Simulation summary

formula; system; functional; remark; result
bare W(110); "reaction [C5H7O2]* + Ru(tmm)(CO)3 → [C5H7O2]Ru(tmm)(CO)2* + CO (Ru(tmm)(CO)3 = tricarbonyl(trimethylenemethane)ruthenium) at a full inhibitor layer of acetylacetone (enol) (bound by Hacac → C5H7O2* + ½ H2; 2.7 per nm²), 1.48 nm² cell, gas at 10 Pa"; transition-state theory on rev-vdW-DF2//r2SCAN+rVV10; "not checked against measurements; a higher saddle may lie on the way; from a constrained structure, not a true saddle; the top may be a constrained point on the way into the layer; with estimated vibrations"; "activation energy of the reaction from the adsorbed state, from the local Arrhenius slope at 250 °C 2.56 eV; decadic logarithm of the rate coefficient in s⁻¹ for reaction out of the adsorbed state at 250 °C -14.8; log10 kr (reverse reaction, kr in s⁻¹) at 250 °C -2.0; log10 of the reactive uptake coefficient at 250 °C -29.6"
clean Ru(0001); "reaction Hf(NMe2)4 → C8H23HfN4* + H* (by C-H scission; Hf(NMe2)4 = tetrakis(dimethylamido)hafnium) at a full inhibitor layer of iodoethane (bound by EtI → C2H4* + I* + ½ H2; 2.5 per nm²), less one molecule per cell,, surface cell area 1.57 nm², p = 10 Pa"; transition-state theory on r2SCAN+rVV10; "not checked against measurements; the inhibitors move aside, over an unknown barrier; with estimated vibrations"; "activation energy of the reaction from the adsorbed state, from the local Arrhenius slope at 250 °C 0.55 eV; log10 of the prefactor of the reaction from the adsorbed state in s⁻¹ at 250 °C 13.1; decadic logarithm of the rate coefficient in s⁻¹ for reaction out of the adsorbed state at 250 °C 7.8; log10 of the reactive uptake coefficient at 250 °C -2.6"